According to r2SCAN+rVV10, an M-phase (P21/c) ZrO2 (011) film with 8 layers of metal ions and vacuum on both sides (HF coverage of 1 per 38 Å² on each side) (remark: not checked against measurements) has an average bond length d of surface F atoms with 1 cation neighbor of 1.93 Å, a mean net atomic charge from Bader analysis for surface fluorine bound to 1 cation of -0.72 e, an average bond length d_avg of surface O coordinated to 3 metal atoms of 2.11 Å, a Bader partial charge averaged over surface oxygen atoms bridging 3 cations of -1.32 e, an average M–OH bond length for surface OH coordinated to 2 cations of 2.19 Å and an average Bader charge on surface OH groups coordinated to 2 metal atoms of -0.68 e.